First-principles data

1. γ-CuI (110) surface, film thickness 6.3 Å: optB88-vdW ionization potential (IP) 5.05 eV; vs observed: CuI (F-43m): ionisation energy 6 eV (photoemission threshold)